DFT results

Q: What does DFT (r2SCAN) give for CaPtGaAl2 in No. 107?
A: The nearest neighbours (Pt–Al) is 2.49 Å, the nearest neighbours (Pt–Ga) is 2.51 Å and the nearest neighbours (Ca–Ga) is 3.16 Å.

Task: estimate the DFT (r2SCAN) result for KAuO2 in No. 63.
Answer: nearest neighbours (Au–O) 2.01 Å and nearest neighbours (K–O) 2.67 Å

Q: What does DFT (r2SCAN) give for Mn7P4 in No. 187?
A: The nearest neighbours (Mn–P) is 2.28 Å.

Q: What does DFT (r2SCAN) give for NpAm4O10 in No. 139?
A: The nearest neighbours (Np–O) is 2.30 Å and the nearest neighbours (Am–O) is 2.32 Å.